First-principles data

vdW-DF-C09 predicts that neutral Au(V) in Au2VTi5 [P-4m2, #115] (32-atom cell, chemical potentials of the pure elements) (remark: doubtful: it includes the strain energy of another functional's geometry) has a formation energy E_f of -0.36 eV.

rigid-ion Morse (force field) predicts that ZnCa5O6 [C2/m, #12] has a K_0 of 123 GPa.

DFT-PBEsol predicts that a (100) film of Au3CuIn (about 8 Å thick (on the ordered crystal's own axes), with Ga for the outermost In) has an electron work function of 4.75 eV.

BEEF-vdW gives the (001) surface of Rb2CdCl2Br2 [I4/mmm] (8.4 Å film) a valence band maximum below the vacuum level of 6.15 eV.

r2SCAN+SOC gives neutral Sc(Zn) (6-fold site) in Zn3Au2Sc2 [C2/m, #12] (28-atom cell, chemical potentials of the pure elements) (remark: doubtful: it includes the strain energy of another functional's geometry) a formation energy E_f of -0.04 eV.

DFT-PBEsol predicts that Al5P2As2Sb [Cm] has a polycrystalline longitudinal sound velocity of 6.067 km s⁻¹, a transverse wave speed c_T in a polycrystalline solid of 3.393 km s⁻¹ and an elastic Debye temperature θ_D of 395.8 K.

DFT-r2SCAN predicts that As(O) in a sheet of GeO (doped with 6.25% arsenic) has a separation of the outermost nuclei along the surface normal of 3.044 Å, an average bond length at the dopant site (3 nearest neighbors) of 2.496 Å and an areal strain based on area per atom of 2.231 %.

DFT-r2SCAN predicts that Zn(Ca) in CaTeO4 [Pbcn, #60] (1 in every 8 substituted) has a theoretical largest spacing between adjacent energy levels near the Fermi level of 2.955 eV and a theoretical energy of the lowest unoccupied state relative to the highest occupied state of 2.955 eV.

DFT-PBEsol predicts that Ga8CuZn7Eu4 [I-42m, #121] (remark: not the ground state) has a ρ of 7.609 g/cm^3, an average nearest-neighbor distance ⟨d_NN⟩ of 2.619 Å, an average distance from Cu to its 4 nearest neighbors of 2.454 Å and an average distance from Zn to its 4 nearest neighbors of 2.521 Å.

r2SCAN-L gives an isolated sheet of In2SiS2Se [P-1, #2] (1 ML) an EA of 2.84 eV.

DFT-PBEsol predicts that Fe3S4 [C2/m, #12] (remark: doubtful: it relaxed to a cell whose proportions differ from the given one's by over 8%) has a theoretical bandgap of 0.00 eV.

r2SCAN+rVV10+SOC predicts that a neutral Nb vacancy in Nb2Mo3 [R-3m] (35-atom cell) has a DOS within ~0.4 eV of E_F of 0.658 states/eV per atom.

rev-vdW-DF2 gives an isolated sheet of PtSn3S8 [P2/m, #10] (2L) a theoretical bandgap of 1.47 eV.

DFT-HSE06 predicts that a neutral O interstitial in SrScPt2Zn [I-4m2] (25-atom cell) has a DOS within ~0.4 eV of E_F of 0.382 states/eV per atom.

PBE0 gives Ca2GeTe3 [Immm, #71] a V/N of 30.7 Å^3/atom.

rev-vdW-DF2 predicts that ordered WS1.5Se0.5 [P2/m, #10] has a K_0 of 57 GPa.